Relaxed structures from a DFT study of these cases:
- an O vacancy with added S near the interface of monoclinic HfO2(001) on amorphous SiO2
- an O vacancy near the interface of monoclinic HfO2(001) on amorphous SiO2

They can include metastable forms and reference structures, such as a clean host or a free molecule. Learned potentials proposed many of the starting structures, and made any amorphous part.

A periodic cell (Hf50O177SSi39, charge +3, net moment 1 μB), relaxed in r2SCAN:
267
Lattice="11.4649 0 0 0.1224 11.5557 0 0 0 26.6217" pbc="T T T"
O 0.538 4.06 0.042
O 10.49 1.815 0.095
O 2.891 8.621 0.088
O 7.942 8.83 0.113
O 3.444 11.3 0.092
O 1.183 6.719 0.203
O 6.132 4.14 0.302
O 2.79 2.271 0.519
O 9.653 5.276 0.539
O 0.599 9.293 0.499
O 7.451 0.226 0.639
Hf 5.678 11.377 0.654
O 5.476 6.978 0.757
Hf 3.561 6.756 0.915
Hf 10.005 8.998 0.951
Hf 0.785 2.215 1.196
Hf 7.753 4.476 1.214
Hf 9.13 0.767 1.382
Hf 4.713 3.167 1.369
Hf 2.405 10.076 1.531
Hf 0.139 5.565 1.557
Hf 6.833 7.977 1.659
O 1.189 0.29 1.783
O 8.296 2.669 1.808
O 3.603 4.882 1.763
O 5.842 9.702 1.891
O 10.645 7.341 2.011
O 5.475 1.438 2.385
O 10.135 10.675 2.41
O 0.917 3.754 2.538
O 7.757 6.146 2.459
O 3.289 8.333 2.577
O 10.818 1.733 2.738
O 8.618 8.654 2.726
O 6.297 4.014 2.82
O 1.663 6.253 2.84
O 3.849 10.947 2.787
O 3.532 2.824 3.242
O 10.335 5.095 3.238
O 8.152 0.541 3.299
O 1.241 9.706 3.275
O 5.898 7.557 3.505
Hf 0.332 11.527 3.63
Hf 7.136 2.269 3.654
Hf 2.62 4.594 3.674
Hf 9.502 6.944 3.679
Hf 4.834 9.32 3.726
Hf 3.975 1.026 4.013
Hf 10.861 3.33 4.125
Hf 6.321 5.666 4.141
Hf 1.775 7.91 4.11
Hf 8.673 10.281 4.076
O 1.937 0.748 4.433
O 8.854 3.026 4.501
O 4.322 5.372 4.488
O 6.657 10.016 4.454
O 11.233 7.522 4.585
O 5.864 1.273 5.056
O 1.307 3.598 5.111
O 8.217 5.894 5.113
O 10.55 10.514 5.066
O 3.652 8.201 5.183
O 11.142 1.44 5.341
O 6.582 3.738 5.386
O 2.062 6.042 5.438
O 8.952 8.351 5.382
O 4.36 10.677 5.357
O 3.594 2.01 5.929
O 1.37 8.956 5.936
O 10.501 4.354 5.979
O 8.282 11.264 5.951
O 5.968 6.543 6.078
Hf 1.593 1.704 6.259
Hf 8.476 4.037 6.305
Hf 3.945 6.331 6.346
Hf 10.861 8.593 6.316
Hf 6.28 10.937 6.263
Hf 9.904 0.399 6.682
Hf 5.324 2.699 6.698
Hf 3.115 9.615 6.738
Hf 0.769 5.034 6.754
Hf 7.723 7.304 6.754
O 8.963 2.217 7.129
O 6.704 9.076 7.084
O 2.149 11.411 7.093
O 4.339 4.48 7.153
O 11.33 6.829 7.263
O 6.213 1.012 7.691
O 1.643 3.337 7.736
O 10.89 10.257 7.676
O 8.598 5.629 7.765
O 4.017 7.928 7.815
O 4.777 10.491 7.932
O 0.099 1.264 7.955
O 7.003 3.61 7.984
O 9.373 8.175 8.049
O 2.453 5.92 8.062
O 8.872 0.093 8.549
O 4.263 2.36 8.594
O 1.983 9.226 8.554
O 11.193 4.712 8.682
O 6.709 7.012 8.711
Hf 7.898 1.857 8.862
Hf 3.312 4.135 8.918
Hf 5.725 8.779 8.893
Hf 1.068 11.056 8.854
Hf 10.248 6.496 9.051
Hf 4.697 0.511 9.286
Hf 0.1 2.848 9.341
Hf 9.43 9.827 9.31
Hf 7.088 5.163 9.395
Hf 2.519 7.464 9.409
O 7.447 9.631 9.641
O 2.693 0.174 9.741
O 9.602 2.448 9.862
O 5.059 4.79 9.865
O 0.519 7.233 10.011
O 6.576 0.822 10.295
O 2.021 3.013 10.34
O 11.297 10.041 10.294
O 8.947 5.349 10.358
O 4.565 7.537 10.437
O 0.419 0.95 10.535
O 7.3 3.256 10.534
O 5.213 10.216 10.476
O 2.734 5.507 10.636
O 9.51 7.933 10.81
O 2.843 9.116 11.005
O 9.024 10.938 11.149
O 4.29 1.434 11.197
O 11.231 3.746 11.295
Hf 2.271 1.264 11.437
Hf 7.12 10.613 11.471
Hf 9.178 3.655 11.567
Hf 4.661 5.744 11.638
O 6.677 5.94 11.565
Hf 6.122 2.211 11.83
Hf 11.326 8.3 11.806
Hf 10.634 0.021 11.899
Hf 1.541 4.455 12.014
O 6.842 8.652 12.098
Hf 4.73 9.004 12.058
S 2.396 10.089 12.176
Hf 8.216 7.033 12.342
O 4.917 3.807 12.543
O 1.556 7.468 12.584
O 10.883 9.904 12.835
O 7.245 0.711 12.874
O 9.674 1.659 12.866
O 2.505 2.815 12.898
O 7.625 3.097 13.045
O 9.262 5.079 13.01
O 5.493 10.632 13.097
O 0.859 0.665 13.153
O 3.023 5.4 13.221
O 10.348 7.211 13.237
O 4.18 7.457 13.168
O 0.436 5.098 13.478
Si 3.947 3.039 13.636
Si 2.664 6.943 13.626
O 4.785 1.601 13.697
Si 8.265 1.742 13.693
Si 10.485 5.698 13.908
Si 5.07 0.078 14.339
O 7.933 7.148 14.276
O 1.566 9.996 14.368
Si 0.839 11.473 14.599
O 3.806 3.568 15.098
O 2.294 7.513 15.1
O 3.904 11.062 15.074
O 10.789 11.223 15.125
O 8.185 1.73 15.304
O 8.944 9.263 15.446
O 6.181 0.245 15.459
O 10.349 5.369 15.477
Si 1.587 8.89 15.602
Si 8.204 7.821 15.726
O 1.584 0.579 15.794
O 11.488 8.78 15.947
Si 10.306 9.912 16.014
Si 6.884 1.442 16.301
O 5.957 2.78 16.391
O 6.771 7.973 16.413
Si 2.939 11.214 16.374
Si 4.583 3.656 16.523
O 4.781 5.236 16.743
O 2.42 9.706 16.738
O 9.08 7.019 16.844
Si 10.252 5.914 17.019
O 0.187 6.599 17.445
O 10.119 10.394 17.514
O 3.529 0.42 17.579
O 3.538 3.059 17.579
O 4.583 7.788 17.644
O 7.179 0.872 17.77
Si 6.091 8.393 17.811
Si 4.212 6.225 17.916
O 6.335 9.978 17.883
O 2.63 6.067 18.071
O 9.98 4.79 18.182
Si 3.113 1.761 18.433
O 1.533 1.693 18.699
Si 1.201 6.442 18.704
Si 7.007 11.15 18.777
Si 10.027 10.653 19.105
O 4.987 5.716 19.234
O 6.669 7.738 19.186
O 10.734 0.434 19.428
O 8.44 10.772 19.44
O 1.306 7.812 19.531
Si 10.704 4.452 19.645
O 0.639 5.268 19.654
Si 0.384 1.519 19.843
O 3.992 1.809 19.761
O 11.039 2.904 19.9
O 10.724 9.436 19.911
O 5.886 11.403 19.899
Si 6.155 6.468 20.058
O 7.392 5.483 20.319
O 1.79 10.196 20.447
Si 0.716 8.972 20.469
Si 4.801 0.821 20.75
O 9.805 4.902 20.909
O 1.149 1.065 21.219
O 5.472 6.838 21.489
O 3.638 0.043 21.597
O 5.86 1.7 21.573
Si 8.34 5.028 21.55
Si 2.155 11.291 21.603
O 5.248 4.194 21.971
O 0.562 8.489 22.014
O 7.777 3.6 22.137
Si 6.279 3.013 22.389
Si 5.041 5.695 22.555
O 8.305 6.181 22.714
O 1.664 10.637 23.029
O 3.543 5.8 23.09
Si 0.737 9.321 23.391
O 6.094 2.513 23.934
O 5.992 5.812 23.863
Si 7.388 6.576 24.005
O 10.756 9.752 23.96
O 10.144 0.663 24.317
O 7.119 8.141 24.267
O 11.236 2.96 24.402
O 1.702 4.67 24.351
Si 3.217 5.149 24.541
O 8.268 10.407 24.507
O 3.553 1.405 24.585
O 1.347 8.392 24.575
O 10.698 5.474 24.755
Si 9.805 10.737 24.792
Si 4.824 2.419 24.901
O 4.122 3.863 24.96
Si 0.328 4.335 25.046
Si 11.094 1.587 25.189
O 8.126 5.994 25.343
Si 7.273 9.392 25.287
O 1.132 1.065 25.683
O 3.455 6.203 25.692
O 5.934 10.166 25.72
Si 9.678 6.183 25.777
Si 2.77 1.073 25.965
O 10.138 7.692 26.015
Si 1.392 8.198 26.169
O 5.222 1.8 26.378
O 9.972 10.749 26.422

A periodic cell (Hf50O177SSi39, charge +2), relaxed in r2SCAN:
267
Lattice="11.4649 0 0 0.1224 11.5557 0 0 0 26.6217" pbc="T T T"
O 0.53 4.066 0.039
O 10.486 1.822 0.087
O 2.885 8.629 0.077
O 7.939 8.837 0.109
O 3.443 11.307 0.085
O 1.181 6.721 0.199
O 6.132 4.151 0.299
O 2.783 2.28 0.516
O 9.649 5.282 0.534
O 0.594 9.297 0.495
O 7.448 0.238 0.626
O 5.473 6.992 0.748
Hf 5.674 11.39 0.665
Hf 3.56 6.767 0.915
Hf 10.001 9.007 0.951
Hf 0.778 2.223 1.198
Hf 7.751 4.486 1.218
Hf 9.124 0.778 1.38
Hf 4.715 3.18 1.375
Hf 2.405 10.085 1.528
Hf 0.138 5.572 1.561
Hf 6.832 7.982 1.661
O 1.185 0.297 1.767
O 8.297 2.68 1.8
O 3.605 4.894 1.756
O 5.848 9.712 1.885
O 10.639 7.346 1.998
O 5.475 1.445 2.376
O 10.133 10.685 2.394
O 0.919 3.761 2.536
O 7.754 6.156 2.456
O 3.292 8.342 2.565
O 10.815 1.742 2.73
O 8.62 8.662 2.718
O 6.297 4.023 2.82
O 1.665 6.261 2.834
O 3.855 10.96 2.771
O 3.548 2.846 3.245
O 10.333 5.105 3.23
O 8.148 0.553 3.285
O 1.25 9.722 3.27
O 5.898 7.569 3.499
Hf 0.337 11.544 3.628
Hf 7.141 2.284 3.662
Hf 2.624 4.61 3.683
Hf 9.5 6.955 3.681
Hf 4.838 9.335 3.725
Hf 3.978 1.039 4.014
Hf 10.866 3.344 4.129
Hf 1.78 7.919 4.109
Hf 8.676 10.294 4.071
Hf 6.318 5.679 4.153
O 1.939 0.786 4.404
O 6.66 10.028 4.446
O 8.856 3.038 4.495
O 4.323 5.387 4.489
O 11.232 7.54 4.562
O 5.87 1.295 5.047
O 10.552 10.533 5.042
O 1.314 3.618 5.107
O 8.22 5.914 5.111
O 3.659 8.221 5.171
O 11.148 1.459 5.331
O 4.369 10.704 5.339
O 6.59 3.76 5.389
O 2.067 6.062 5.435
O 8.952 8.368 5.373
O 3.602 2.014 5.935
O 1.372 8.949 5.922
O 8.286 11.288 5.929
O 10.505 4.373 5.962
O 5.968 6.564 6.077
Hf 1.596 1.718 6.262
Hf 8.483 4.053 6.311
Hf 10.863 8.599 6.311
Hf 6.285 10.963 6.258
Hf 3.939 6.344 6.371
Hf 9.91 0.415 6.675
Hf 5.324 2.727 6.713
Hf 3.116 9.632 6.721
Hf 0.777 5.048 6.764
Hf 7.719 7.328 6.76
O 2.119 11.41 7.019
O 8.973 2.235 7.122
O 6.719 9.108 7.081
O 4.34 4.5 7.151
O 11.32 6.834 7.239
O 10.892 10.268 7.632
O 6.223 1.029 7.679
O 1.658 3.345 7.734
O 8.583 5.647 7.765
O 4.029 7.941 7.81
O 4.779 10.513 7.917
O 0.102 1.28 7.951
O 7.018 3.625 7.988
O 9.378 8.178 8.039
O 2.451 5.934 8.077
O 8.864 0.104 8.524
O 2.022 9.27 8.511
O 4.316 2.407 8.61
O 11.166 4.701 8.642
O 6.688 7.036 8.718
Hf 1.082 11.083 8.844
Hf 7.915 1.878 8.867
Hf 5.721 8.819 8.889
Hf 3.303 4.161 8.952
Hf 10.242 6.495 9.048
Hf 4.706 0.535 9.281
Hf 9.447 9.845 9.288
Hf 0.139 2.868 9.356
Hf 7.092 5.187 9.403
Hf 2.514 7.54 9.443
O 2.694 0.293 9.617
O 7.478 9.603 9.644
O 9.618 2.45 9.867
O 5.082 4.836 9.853
O 0.519 7.155 9.945
O 11.26 10.136 10.212
O 6.606 0.84 10.284
O 2.025 3.052 10.345
O 8.937 5.376 10.385
O 7.306 3.28 10.547
O 4.442 7.683 10.484
O 5.27 10.192 10.475
O 0.451 0.973 10.554
O 2.8 5.509 10.659
O 9.603 7.918 10.814
O 1.953 8.974 11.065
O 9.042 10.949 11.14
O 4.312 1.414 11.185
O 11.226 3.838 11.254
Hf 7.152 10.624 11.449
Hf 2.298 1.202 11.461
Hf 9.188 3.636 11.572
O 6.667 6.035 11.562
Hf 4.668 5.709 11.655
Hf 6.131 2.192 11.839
Hf 11.484 8.215 11.771
Hf 10.798 11.538 11.881
S 2.725 10.075 12.032
Hf 1.51 4.529 12.056
Hf 4.882 8.932 12.134
O 6.978 8.699 12.175
Hf 8.323 7.012 12.34
O 4.956 3.807 12.526
O 1.513 6.921 12.558
O 11.007 9.835 12.744
O 9.68 1.655 12.842
O 7.253 0.686 12.882
O 2.508 2.809 12.856
O 9.245 5.055 13.029
O 7.628 3.075 13.057
O 4.153 7.373 13.146
O 5.454 10.649 13.107
O 0.846 0.63 13.16
O 10.456 7.111 13.233
O 3.129 5.237 13.352
Si 3.921 3.098 13.617
O 0.376 4.801 13.624
O 4.789 1.636 13.665
Si 8.283 1.718 13.686
Si 2.68 6.792 13.665
Si 10.5 5.607 13.946
Si 5.03 0.12 14.328
O 8.012 7.129 14.285
O 1.515 9.91 14.422
Si 0.825 11.382 14.574
O 3.85 11.119 15.048
O 3.798 3.458 15.136
O 2.255 7.456 15.081
O 10.748 11.152 15.061
O 8.19 1.694 15.301
O 6.137 0.255 15.461
O 10.288 5.348 15.524
O 8.94 9.238 15.51
Si 1.571 8.844 15.632
Si 8.222 7.786 15.747
O 1.502 0.498 15.825
Si 10.314 9.895 16.035
O 11.481 8.745 16.06
Si 6.888 1.421 16.296
O 5.987 2.774 16.428
O 6.764 7.922 16.396
Si 2.897 11.176 16.365
Si 4.587 3.611 16.537
O 4.761 5.203 16.724
O 2.472 9.639 16.743
O 9.068 7.005 16.912
Si 10.234 5.89 17.059
O 0.192 6.543 17.467
O 10.141 10.472 17.51
O 3.489 0.388 17.574
O 3.558 3.035 17.621
O 4.587 7.747 17.648
O 7.188 0.832 17.761
Si 6.096 8.353 17.796
Si 4.217 6.183 17.912
O 6.343 9.938 17.877
O 2.638 6.03 18.1
O 9.971 4.772 18.236
Si 3.101 1.724 18.436
O 1.52 1.687 18.715
Si 1.207 6.412 18.723
Si 7.015 11.114 18.767
Si 10.035 10.655 19.106
O 5.014 5.666 19.215
O 6.679 7.705 19.175
O 8.445 10.739 19.44
O 10.725 0.428 19.498
O 1.32 7.792 19.535
Si 10.71 4.44 19.687
O 0.645 5.256 19.696
O 3.976 1.752 19.77
Si 0.391 1.509 19.876
O 10.738 9.419 19.882
O 5.9 11.372 19.897
O 11.049 2.895 19.954
Si 6.165 6.436 20.046
O 7.406 5.463 20.328
O 1.8 10.184 20.449
Si 0.723 8.96 20.46
Si 4.812 0.785 20.75
O 9.816 4.893 20.956
O 1.181 1.053 21.238
O 5.466 6.815 21.468
O 3.663 0.002 21.614
O 5.867 1.687 21.561
Si 8.342 5.02 21.572
Si 2.176 11.27 21.611
O 5.243 4.18 21.97
O 0.555 8.484 22.007
O 7.772 3.593 22.154
Si 6.273 2.998 22.387
Si 5.035 5.685 22.547
O 8.296 6.185 22.722
O 1.676 10.616 23.033
O 3.538 5.799 23.08
Si 0.731 9.312 23.387
O 6.082 2.499 23.929
O 5.984 5.814 23.855
O 10.752 9.759 23.945
Si 7.376 6.583 24.01
O 10.142 0.667 24.309
O 7.102 8.148 24.269
O 11.234 2.965 24.398
O 1.695 4.68 24.35
Si 3.212 5.158 24.538
O 8.266 10.407 24.496
O 3.543 1.414 24.583
O 1.333 8.381 24.571
O 10.687 5.476 24.75
Si 9.802 10.74 24.784
Si 4.814 2.424 24.901
O 4.12 3.872 24.947
Si 0.321 4.341 25.046
Si 11.09 1.591 25.185
O 8.117 6.003 25.345
Si 7.266 9.402 25.288
O 1.128 1.066 25.673
O 3.454 6.214 25.685
O 5.931 10.182 25.718
Si 9.672 6.191 25.776
Si 2.764 1.081 25.966
O 10.133 7.7 26.005
Si 1.386 8.201 26.168
O 5.215 1.812 26.377
O 9.971 10.752 26.41

A periodic cell (Hf50O177SSi39, charge +2), relaxed in r2SCAN:
267
Lattice="11.4649 0 0 0.1224 11.5557 0 0 0 26.6217" pbc="T T T"
O 0.527 4.07 0.036
O 10.482 1.827 0.083
O 2.88 8.631 0.075
O 7.935 8.851 0.114
O 3.439 11.309 0.088
O 1.172 6.725 0.195
O 6.114 4.151 0.291
O 2.776 2.28 0.516
O 9.649 5.283 0.544
O 0.589 9.301 0.489
O 7.444 0.245 0.621
Hf 5.671 11.398 0.661
O 5.464 6.992 0.756
Hf 3.549 6.768 0.918
Hf 9.997 9.013 0.953
Hf 0.772 2.226 1.194
Hf 7.736 4.491 1.203
Hf 9.12 0.784 1.375
Hf 4.704 3.182 1.374
Hf 2.397 10.087 1.526
Hf 0.131 5.575 1.56
O 3.587 4.889 1.75
Hf 6.823 7.991 1.659
O 1.179 0.303 1.77
O 8.287 2.686 1.79
O 5.835 9.72 1.882
O 10.638 7.354 2.002
O 5.464 1.445 2.374
O 7.747 6.159 2.449
O 10.124 10.69 2.393
O 0.912 3.763 2.534
O 3.282 8.348 2.56
O 10.806 1.746 2.726
O 8.611 8.665 2.723
O 6.289 4.027 2.808
O 1.66 6.267 2.826
O 3.839 10.962 2.785
O 10.334 5.112 3.235
O 8.14 0.558 3.281
O 3.541 2.847 3.257
O 1.232 9.723 3.263
O 5.894 7.579 3.496
Hf 0.326 11.547 3.629
Hf 7.131 2.287 3.652
Hf 2.61 4.612 3.68
Hf 9.496 6.961 3.685
Hf 4.827 9.34 3.725
Hf 3.964 1.04 4.023
Hf 10.855 3.342 4.126
Hf 6.323 5.685 4.135
Hf 1.762 7.925 4.102
Hf 8.665 10.3 4.073
O 1.927 0.781 4.417
O 6.647 10.035 4.447
O 8.845 3.045 4.489
O 4.321 5.399 4.459
O 11.221 7.538 4.577
O 5.858 1.304 5.042
O 10.539 10.539 5.043
O 1.302 3.612 5.107
O 8.216 5.92 5.106
O 3.64 8.225 5.156
O 11.133 1.461 5.327
O 6.579 3.772 5.374
O 2.057 6.056 5.42
O 8.945 8.377 5.385
O 4.358 10.696 5.357
O 1.36 8.956 5.915
O 8.269 11.292 5.928
O 3.592 1.995 5.963
O 10.491 4.374 5.963
O 5.965 6.574 6.055
Hf 1.58 1.71 6.275
Hf 8.47 4.057 6.309
Hf 3.945 6.347 6.327
Hf 10.855 8.608 6.326
Hf 6.272 10.964 6.263
Hf 9.893 0.424 6.677
Hf 5.322 2.743 6.698
Hf 3.099 9.62 6.729
Hf 0.756 5.046 6.753
Hf 7.708 7.338 6.764
O 2.094 11.386 7.033
O 8.946 2.235 7.113
O 4.319 4.506 7.122
O 6.701 9.122 7.094
O 11.334 6.854 7.262
O 10.874 10.284 7.64
O 6.198 1.034 7.669
O 1.651 3.35 7.732
O 8.581 5.662 7.76
O 4.016 7.925 7.773
O 0.082 1.289 7.936
O 7.008 3.638 7.97
O 2.436 5.917 8.04
O 4.745 10.517 7.959
O 9.365 8.185 8.059
O 8.829 0.105 8.525
O 1.962 9.2 8.52
O 4.378 2.472 8.633
O 11.17 4.73 8.64
O 6.666 7.04 8.698
Hf 1.059 11.069 8.848
Hf 7.887 1.886 8.877
Hf 3.32 4.174 8.948
Hf 5.697 8.814 8.904
Hf 10.233 6.512 9.073
Hf 4.716 0.585 9.275
Hf 0.11 2.881 9.338
Hf 9.392 9.861 9.307
Hf 7.1 5.195 9.392
Hf 2.485 7.426 9.366
O 2.668 0.543 9.53
O 7.433 9.551 9.694
O 9.593 2.485 9.836
O 5.073 4.931 9.819
O 0.54 7.177 9.997
O 11.216 10.098 10.21
O 6.587 0.846 10.277
O 1.999 3.142 10.342
O 8.945 5.345 10.356
O 4.358 7.781 10.435
O 0.374 1.043 10.534
O 7.271 3.298 10.534
O 5.249 10.21 10.509
O 2.808 5.566 10.637
O 9.625 7.855 10.848
S 2.399 10.409 10.974
O 4.272 1.427 11.193
O 8.995 10.932 11.154
O 11.219 3.859 11.259
Hf 2.227 1.389 11.457
O 6.689 6.069 11.54
Hf 9.169 3.645 11.564
Hf 4.705 5.801 11.64
Hf 7.097 10.495 11.551
O 2.083 8.934 11.737
Hf 6.112 2.169 11.823
Hf 11.45 8.149 11.857
Hf 10.773 11.506 11.854
Hf 4.218 9.225 11.97
Hf 1.473 4.602 12.071
O 7.169 8.707 12.318
Hf 8.293 7.047 12.415
O 4.981 3.854 12.459
O 1.479 6.78 12.581
O 11 9.81 12.749
O 9.665 1.591 12.82
O 7.195 0.628 12.904
O 2.511 2.902 12.87
O 7.629 3.021 13.026
O 4.1 7.489 13.038
O 0.894 0.626 13.102
O 9.262 4.999 13.056
O 5.267 10.63 13.066
O 3.229 5.262 13.345
O 10.46 7.074 13.305
O 4.809 1.704 13.642
Si 3.95 3.205 13.591
Si 2.719 6.791 13.637
Si 8.268 1.659 13.659
O 0.371 4.745 13.678
Si 10.486 5.548 13.997
Si 5.009 0.168 14.284
O 1.674 9.916 14.28
O 8.042 7.015 14.377
Si 0.884 11.359 14.501
O 2.317 7.458 15.048
O 10.804 11.105 14.978
O 3.844 3.511 15.125
O 3.83 11.258 15.055
O 8.206 1.655 15.275
O 6.137 0.238 15.409
Si 1.657 8.87 15.541
O 8.991 9.191 15.496
O 10.277 5.305 15.576
O 1.463 0.47 15.814
Si 8.254 7.754 15.791
O 0.103 8.751 15.943
Si 10.37 9.87 15.975
Si 6.896 1.395 16.257
O 6.012 2.757 16.401
O 6.801 7.926 16.439
Si 2.892 11.217 16.37
Si 4.629 3.615 16.529
O 2.521 9.653 16.679
O 4.821 5.199 16.758
O 9.105 7.007 16.974
Si 10.25 5.872 17.101
O 0.214 6.53 17.483
O 10.231 10.445 17.455
O 3.449 0.391 17.615
O 3.592 3.033 17.603
O 7.198 0.814 17.723
O 4.599 7.737 17.661
Si 6.102 8.357 17.819
Si 4.244 6.172 17.934
O 6.316 9.946 17.888
O 2.664 6.001 18.107
O 9.986 4.762 18.282
Si 3.114 1.755 18.453
O 1.534 1.768 18.736
Si 1.235 6.389 18.734
Si 7.038 11.113 18.747
Si 10.084 10.645 19.049
O 6.682 7.726 19.206
O 5.032 5.674 19.251
O 10.764 0.426 19.445
O 8.489 10.723 19.368
O 1.353 7.768 19.548
Si 10.727 4.436 19.73
O 0.672 5.234 19.712
O 4.007 1.77 19.774
O 10.777 9.416 19.846
Si 0.402 1.517 19.879
O 5.957 11.402 19.904
O 11.035 2.884 20.011
Si 6.181 6.452 20.075
O 7.43 5.486 20.354
Si 0.749 8.95 20.449
O 1.834 10.165 20.441
Si 4.841 0.794 20.748
O 9.839 4.91 20.997
O 1.194 1.031 21.229
O 5.483 6.829 21.498
O 5.879 1.694 21.582
Si 8.358 5.032 21.6
Si 2.201 11.257 21.601
O 3.81 11.553 21.596
O 5.252 4.189 21.977
O 0.554 8.489 21.999
O 7.782 3.603 22.172
Si 6.282 3.01 22.401
Si 5.039 5.69 22.561
O 8.302 6.186 22.76
O 1.701 10.606 23.024
O 3.537 5.804 23.081
Si 0.74 9.315 23.379
O 6.083 2.516 23.944
O 5.978 5.808 23.878
O 10.764 9.771 23.941
Si 7.367 6.581 24.037
O 10.136 0.673 24.306
O 1.68 4.704 24.344
O 7.093 8.146 24.285
O 11.236 2.967 24.394
Si 3.201 5.166 24.537
O 8.271 10.401 24.49
O 3.541 1.412 24.583
O 1.331 8.378 24.566
O 10.665 5.473 24.753
Si 9.805 10.742 24.781
Si 4.806 2.43 24.903
O 4.098 3.871 24.944
Si 0.312 4.347 25.044
Si 11.088 1.595 25.181
Si 7.265 9.409 25.291
O 8.099 6.002 25.38
O 1.124 1.066 25.671
O 3.449 6.217 25.686
O 5.93 10.194 25.713
Si 9.664 6.192 25.787
Si 2.759 1.081 25.966
O 10.122 7.703 26.007
Si 1.382 8.203 26.164
O 5.204 1.815 26.378
O 9.969 10.756 26.407
